Computed values

Ta2O5 (space group Cmmm), Rh substituting for Ta, 1 in 12 | optB88-vdW (remark: doubtful: it includes the strain energy of another functional's geometry) | ΔE_sub 9.3 eV
hexagonal BiAg6Mg (space group P-6m2, #187), neutral vacant silver site (site 2 of 2), 24-site supercell | TM | DOS within ~0.4 eV of E_F 0.339 states/eV per atom
hexagonal Ir3Cr (space group P63/mmc, #194) | r²SCAN | lattice constant a 5.411 Å | lattice parameter c 4.314 Å | density ρ 19.08 g/cm^3 | mean NN distance 2.656 Å | minimum interatomic distance 2.656 Å
V8Ru (space group I4/mmm), (110) surface, 18.8 Å film | MACE-MPA-0 (machine-learned potential) | surface formation energy 2.6 J/m2
triclinic W3TaS7Te (space group P1, #1), bromine substituting for sulfur (site 3 of 7), 1 in every 14 substituted | LDA | DOS within ~0.4 eV of E_F 0.197 states/eV per atom
monoclinic InNa5S4(1 0 0) surface (space group P21/m, #11), 13.4 Å thick layer | r2SCAN+D3(BJ) | calculated lowest direct band-gap energy E_dir 2.322 eV
KSnBr3 (space group Cmcm) | HISS | electron effective mass 0.48 m_e
Ag2ZnGeTe4 (space group I-4) | B1WC | calculated energy gap between occupied and unoccupied states 0.806 eV
tetragonal Al5NiCoRu3(1 1 0) surface (space group P4mm, #99), 4.2 Å thick layer | GGA-PBEsol | E_vac − E_F 4.8 eV
tetragonal CaB2C2 (space group I4/mcm, #140), yttrium substituting for calcium, 1 in every 8 substituted | LDA (remark: doubtful: it includes the strain energy of another functional's geometry) | ΔE_sub -0.8 eV
Sc2TiNbGe2 (space group P-4m2), (001) surface, 14.6 Å film | HSE | calculated electronic band gap 0.0 eV
CdHg5Te6 (space group P1) | M06 | calculated largest gap near E_F 0.647 eV | calculated energy gap between occupied and unoccupied states 0.647 eV
orthorhombic La2GeS5 (space group Pbam, #55) | HSE | calculated energy gap between occupied and unoccupied states 0.000 eV
MAX-phase GaTa2C, arsenic substituting for gallium, 1 in every 8 substituted | GGA-PBEsol (remark: doubtful) | ΔE_sub 0.4 eV
trigonal Co3Mn2Ge (space group P-3m1, #164) | r²SCAN (remark: doubtful: it includes the strain energy of another functional's geometry) | formation energy -0.3 eV/atom
orthorhombic La2BaO4 (space group Cmcm, #63), neutral interstitial barium, 28 atoms per supercell, pure elements as reference | PBEsol+D3(BJ) (remark: doubtful: it includes the strain energy of another functional's geometry) | E_f 3.4 eV
orthorhombic Hg3SeTe2 (space group Imm2, #44), bismuth substituting for tellurium, 1 in every 10 substituted | HSE | calculated energy gap between occupied and unoccupied states 0.000 eV
TiNb2Si2 (space group P4/mbm), (100) surface, 10.0 Å film | r²SCAN | E_vac − E_F 4.0 eV
monoclinic ZrKSe2F (space group P21/m, #11) | GGA-PBEsol | V/N 25 Å³ per atom
monoclinic Sc2GeO5 (space group C2/c, #15) | GGA-PBEsol | formation energy -2.9 eV/atom
orthorhombic CoScP(0 1 0) surface (space group Pnma, #62), 7.4 Å thick layer | r²SCAN | surface formation energy 2.1 J/m2
β-GaSe (space group P63/mmc, #194), germanium substituting for selenium, 1 in every 16 substituted | HSE (remark: doubtful: it includes the strain energy of another functional's geometry) | ΔE_sub 3.0 eV
Ru4Rh3Ni (space group P-6m2), (11-20) surface, 5.4 Å film | HSE | net magnetic moment μ 0.8 μB per atom
tetragonal Ag5Y2Mg (space group I4/mmm, #139), neutral vacant silver site (next to 8 Ag, 4 Mg and 2 Y), 32 atoms per supercell, pure elements as reference | r²SCAN | E_f 0.9 eV
monoclinic C3N2H4I (space group C2/m, #12), 2D slab, 1L | r2SCAN+D3(BJ) | conduction band minimum below the vacuum level 2.9 eV
monoclinic Nb2Zr4HfN7 (space group Cm, #8) | GGA-PBEsol | DOS within ~0.4 eV of E_F 0.341 states/eV per atom
monoclinic ordered W0.5Mo0.5SSe (space group P2/m, #10) | PET-MAD-S 1.6+D3(BJ) (machine-learned potential) | formation energy -0.9 eV/atom
tetragonal AgSrGe3(1 0 0) surface (space group I4mm, #107), 4.5 Å thick layer | PBEsol+D3(BJ) (remark: doubtful: it includes the strain energy of another functional's geometry) | surface formation energy 1.0 J/m2
Y2TeSe (space group R3m), Cl substituting for Se, 1 in 7 | r²SCAN | DOS within ~0.4 eV of E_F 0.455 states/eV per atom
CaNiO3 (space group R-3c), (11-20) surface, 8.0 Å film | GGA-PBEsol | surface formation energy 1.0 J/m2
tetragonal Ni2TbSi2 (space group I4/mmm, #139), copper substituting for silicon, 1 in every 10 substituted | HSE (remark: doubtful: it includes the strain energy of another functional's geometry) | ΔE_sub -5.2 eV
hexagonal InSc2N(10-10) surface (space group P63/mmc, #194), 5.6 Å thick layer | HSE | calculated electronic band gap 0.0 eV